DFT results

Formula	Space group	System	Functional	Remark	Result
hydrolysis of the Si–O bond in the SiO$_2$ cluster model Si(OSiH$_3$)(OH)$_2$-OSiH$_3$ by H2O in aqueous solution	-	4 further explicit waters, in pure water, associative path	r²SCAN-D4/SMD//B3LYP-D4	this method missed its lab check	G(TS4) − G(separated reactants) for Si-O cleavage at 25 °C 67.4 kJ/mol; relative free energy of the product complex (PC) at 25 °C, with the sum of the isolated reactants set to zero 23.1 kJ/mol
otherwise H-passivated Si(110) surface	-	reaction SnH3* + H* → SnH2* + H2(g) (elimination from an adsorbed fragment; the group's H leaves with the other site's H) at two bonded surface atoms (Si-SnH3 and Si-H), 1.25 nm² cell	r²SCAN+rVV10	its k-points omit Γ, so the gap may be too wide; the path's product lies well above the lowest	highest occupied level of the slab relative to the vacuum level after the reaction and removal of any gaseous product -4.68 eV; post-reaction slab LUMO (vs. vacuum, any volatile product removed) -3.83 eV
wurtzite GaN	P6$_3$mc, hexagonal	aluminum–cadmium complex (AlGa–CdGa), charge 0, spin 1/2, about Cs symmetry, nucleus: Al with 4 N at 1.85 to 1.91 Å, part of the defect, 3.38 Å from the atom with the most spin	DD-PBE0 on HSE06 geometries	-	quadrupole coupling constant C$_Q$(²⁷Al) -2.93 MHz; Voronoi atomic spin population ρ -0.001 electrons
bare tetragonal SrTiO3(001), SrO-ended	-	ordered monolayer of the sulfonic acid C18H38O3S (R-SO3H → RSO3* + H*, R = octadecyl, H* on a surface anion), 4.95 molecules per nm², 3 per cell	optB88-vdW on rev-vdW-DF2 geometries	not checked against measurements	SAM formation energy per molecule vs the unfunctionalized surface and gas-phase precursor (negative if exothermic) -4.76 eV